First-principles data

At the rev-vdW-DF2//r2SCAN+rVV10 level, SiMe3Cl adsorbed on fluorinated β-Ga2O3(010), with 2.9 terminal F and 8.7 bridging F per nm² (coverage 0.73 per nm², reacted: split into SiC3H9 (on F) and Cl (on Ga), 1 Si-Cl bond opened) (remark: not checked against measurements; the surface is metastable, as it has a lower form; other products may be lower) shows a reactive adsorption energy from the gas (negative if exothermic) of -1.68 eV.
At the ωB97X-D3(BJ) level, gaseous C6H5F (name: fluorobenzene) shows a net atomic charge of fluorine in the Hirshfeld scheme of -0.08 e, a stockholder (Hirshfeld) charge on the C atom that carries no H of 0.06 e and a partial charge per CH group (Hirshfeld) of 0.00 e.
At the r2SCAN+rVV10 level, a C atom (bonded to 3 H and N; one of 6 alike) of intact adsorbed HfCp(NMe2)3 on clean Ru(0001) surface (θ = 0.99 nm⁻²) shows a shortest C-H bond distance of 1.09 Å, a C-H bond length (max) of 1.12 Å, an internuclear distance of the carbon-nitrogen bond of 1.46 Å and a perpendicular height above the outermost heavy atom of the adsorbate-free substrate of 2.7 Å.
According to hybrid DFT (HSE06), iron on the silicon site in beta-trisilicon tetranitride (space group #176) (charge 0, spin 2, about Cs symmetry, nucleus: Si with 4 N at 1.73 to 1.74 Å, 3.02 Å from the atom with the most spin) (remark: the ground state is unsure; the isotropic part lacks core polarization) has a smallest-magnitude principal value of the ²⁹Si hyperfine tensor of -1.91 MHz, a median-magnitude eigenvalue of A(²⁹Si) of -2.27 MHz and a largest-magnitude principal component of A(²⁹Si) of -4.15 MHz.